First-principles data

At the TASK level, As on Ga's site with added H near the interface of Al2O3 on As-terminated In0.5Ga0.5As(001) (2.3 Å deep in In0.5Ga0.5As, interface 1, top As-terminated In0.5Ga0.5As(001)/Al2O3 interface) (remark: one site in one model; shallow levels aren't counted) shows a stable charge state q at E_F = E_V (In0.5Ga0.5As) of 1 e and a stable defect charge state at E_F = E_C of In0.5Ga0.5As of -1 e.